Calculated properties

HSE06 hybrid DFT run on Al6P2AsSb3 [P3m1, No. 156] (remark: doubtful: it includes the strain energy of another functional's geometry) finished: formation energy per atom = -0.42 eV/atom
WC run on VRu2 intermetallic [Immm, No. 71] finished: volume per atom = 13.4 Å³ per atom
LAK run on YNi2In intermetallic [P63/mmc, No. 194] (remark: doubtful: it includes the strain energy of another functional's geometry) finished: formation energy per atom = -0.30 eV/atom
MACE-MPA-0 (machine-learned potential) run on InScCO [P63mc, No. 186] finished: formation energy per atom = -1.11 eV/atom
rev-vdW-DF2 run on SnHfSe2Te2 [C2/m, No. 12] finished: computed energy band gap = 0.00 eV
PET-OMat-S (machine-learned potential) run on TiBiSe2 (titanium bismuth selenide) [P-6m2, No. 187] (remark: without LO-TO splitting) finished: highest optical phonon frequency at Γ = 316 cm-1
HSE06 hybrid DFT run on ZrAgGa2 intermetallic [P4/mmm, No. 123], +3% (001) biaxial strain (remark: doubtful) finished: strain energy per atom = 15.12 meV per atom
r2SCAN meta-GGA run on B2NP [P-4m2, No. 115] finished: hole effective mass (harmonic mean over directions) = 0.310 mₑ